DFT results

Tb2PdAg (space group #225) by DFT-r2SCAN -> crystallographic density Dx 9.81 g/cm^3, E_hull (compound itself excluded from the hull) 36 meV/atom, density of states at the Fermi level 0.69 per eV per atom
SrSi4O9 (space group P321) by DFT-r2SCAN -> crystallographic density Dx 3.62 g/cm^3, E_hull (compound itself excluded from the hull) 49 meV/atom, E_coh per atom 6.35 eV atom⁻¹
TaNb2W2 (space group #139) by r2SCAN+rVV10 -> crystallographic density Dx 14.44 g/cm^3, E_hull (compound itself excluded from the hull) 16 meV/atom, E_coh per atom 7.75 eV atom⁻¹, density of states at the Fermi level 0.87 per eV per atom
LaMgGa (space group #189) by HSEsol -> crystallographic density Dx 5.16 g/cm^3, E_hull (compound itself excluded from the hull) -52 meV/atom
GdICl2 (space group #12) by r2SCAN+rVV10 -> crystallographic density Dx 4.19 g/cm^3, E_hull (compound itself excluded from the hull) 46 meV/atom, E_coh per atom 4.37 eV atom⁻¹
GdNiSb2 (space group P4/nmm) by DFT-r2SCAN -> crystallographic density Dx 8.45 g/cm^3, E_hull (compound itself excluded from the hull) 54 meV/atom, E_coh per atom 4.19 eV atom⁻¹, density of states at the Fermi level 0.55 per eV per atom
Sb2S (space group P-3m1) by optB86b-vdW -> crystallographic density Dx 5.63 g/cm^3, E_hull (compound itself excluded from the hull) 46 meV/atom, density of states at the Fermi level 0.05 per eV per atom
copper(II) gallate (space group #141) by r2SCAN+rVV10 -> crystallographic density Dx 6.26 g/cm^3, E_coh per atom 4.78 eV atom⁻¹; vs measured: CuGa2O4 (spinel, Fd-3m): density 6.17 g/cm³ (X-ray density)
TbPd5Al2 (space group #139) by DFT-r2SCAN -> crystallographic density Dx 9.85 g/cm^3, E_hull (compound itself excluded from the hull) -47 meV/atom, density of states at the Fermi level 0.23 per eV per atom
C54 titanium digermanide by r2SCAN+rVV10 -> crystallographic density Dx 6.82 g/cm^3, E_hull (compound itself excluded from the hull) 23 meV/atom, E_coh per atom 4.78 eV atom⁻¹, density of states at the Fermi level 0.33 per eV per atom; vs measured: density 6.69 g/cm³ (TiSi2 type, X-ray)
Rh4Ga13 (space group #12) by revTPSS -> crystallographic density Dx 8.21 g/cm^3, density of states at the Fermi level 0.26 per eV per atom
CaSiP2 (space group #92) by DFT-r2SCAN -> crystallographic density Dx 2.55 g/cm^3, E_hull (compound itself excluded from the hull) 14 meV/atom, E_coh per atom 4.19 eV atom⁻¹
Ru4Ir3 (space group P63/m) by DFT-r2SCAN -> crystallographic density Dx 16.87 g/cm^3, E_hull (compound itself excluded from the hull) 15 meV/atom, E_coh per atom 6.69 eV atom⁻¹, density of states at the Fermi level 0.76 per eV per atom
cubic perovskite BaOsO3 by DFT-r2SCAN -> crystallographic density Dx 9.55 g/cm^3, E_hull (compound itself excluded from the hull) 96 meV/atom, E_coh per atom 5.64 eV atom⁻¹, density of states at the Fermi level 0.20 per eV per atom
ilmenite-type TiSnO3 (space group R-3) by r2SCAN+rVV10 -> crystallographic density Dx 4.68 g/cm^3, E_hull (compound itself excluded from the hull) 24 meV/atom, E_coh per atom 5.95 eV atom⁻¹
Na2Ca3Si3O10 (space group #15) by DFT-r2SCAN -> crystallographic density Dx 2.89 g/cm^3, E_hull (compound itself excluded from the hull) -11 meV/atom, E_coh per atom 5.89 eV atom⁻¹
ordered KBr0.5Cl0.5 (space group #166) by DFT-r2SCAN -> crystallographic density Dx 2.40 g/cm^3, E_hull (compound itself excluded from the hull) 3 meV/atom, E_coh per atom 3.19 eV atom⁻¹
PbBiO2Cl (space group #63) by DFT-r2SCAN -> crystallographic density Dx 8.12 g/cm^3, E_hull (compound itself excluded from the hull) -64 meV/atom, E_coh per atom 3.82 eV atom⁻¹; vs measured: density 8.24 g/cm³ (perite, X-ray cell)
NaNd3MnTi3O12 (space group P1) by DFT-HSE06 -> crystallographic density Dx 5.90 g/cm^3, E_hull (compound itself excluded from the hull) 22 meV/atom
Ca16Mo15SiO48 (space group #2) by r2SCAN+U -> crystallographic density Dx 5.04 g/cm^3, E_hull (compound itself excluded from the hull) 23 meV/atom
BaZn(CN2)2 (space group #61) by r2SCAN+rVV10 -> crystallographic density Dx 3.93 g/cm^3, E_hull (compound itself excluded from the hull) -35 meV/atom, E_coh per atom 5.43 eV atom⁻¹
CoRh2Pb3 (space group #51) by DFT-r2SCAN -> crystallographic density Dx 11.99 g/cm^3, E_hull (compound itself excluded from the hull) 146 meV/atom, E_coh per atom 3.98 eV atom⁻¹, density of states at the Fermi level 0.40 per eV per atom
YZrGa (space group P63/mmc) by DFT-r2SCAN -> crystallographic density Dx 6.04 g/cm^3, E_hull (compound itself excluded from the hull) 143 meV/atom, E_coh per atom 4.61 eV atom⁻¹, density of states at the Fermi level 0.47 per eV per atom
BaCa2Zn2 (space group Cmmm) by DFT-r2SCAN -> crystallographic density Dx 3.45 g/cm^3, E_hull (compound itself excluded from the hull) 22 meV/atom, E_coh per atom 2.01 eV atom⁻¹, density of states at the Fermi level 0.84 per eV per atom
zinc-blende iron mononitride, spin polarisation off by DFT-r2SCAN -> crystallographic density Dx 6.29 g/cm^3, E_coh per atom 4.75 eV atom⁻¹, density of states at the Fermi level 0.547 per eV per atom
Mg3Ga2Se6 (space group #5) by r2SCAN+rVV10 -> crystallographic density Dx 4.04 g/cm^3, E_hull (compound itself excluded from the hull) 38 meV/atom, E_coh per atom 3.61 eV atom⁻¹
Y6GaSe5 (space group C2/m) by r2SCAN+rVV10 -> crystallographic density Dx 5.72 g/cm^3, E_hull (compound itself excluded from the hull) -5 meV/atom, E_coh per atom 5.44 eV atom⁻¹, density of states at the Fermi level 0.35 per eV per atom
RaSrV4N8 (space group #162) by DFT-r2SCAN -> crystallographic density Dx 4.99 g/cm^3, E_hull (compound itself excluded from the hull) -24 meV/atom, E_coh per atom 5.47 eV atom⁻¹
Dy2Ni2Cu (space group #71) by DFT-r2SCAN -> crystallographic density Dx 9.65 g/cm^3, E_hull (compound itself excluded from the hull) -6 meV/atom, density of states at the Fermi level 0.54 per eV per atom
LiCaAu5 (space group I-4m2) by DFT-r2SCAN -> crystallographic density Dx 13.01 g/cm^3, E_hull (compound itself excluded from the hull) -5 meV/atom, E_coh per atom 3.49 eV atom⁻¹, density of states at the Fermi level 0.33 per eV per atom
Sc3Ga2Ge3 (space group #63) by DFT-r2SCAN -> crystallographic density Dx 5.59 g/cm^3, E_hull (compound itself excluded from the hull) 67 meV/atom, E_coh per atom 4.30 eV atom⁻¹, density of states at the Fermi level 0.35 per eV per atom
Y3ScO (space group #221), spin polarisation off by r2SCAN+rVV10 -> crystallographic density Dx 4.75 g/cm^3, E_coh per atom 5.23 eV atom⁻¹, density of states at the Fermi level 1.394 per eV per atom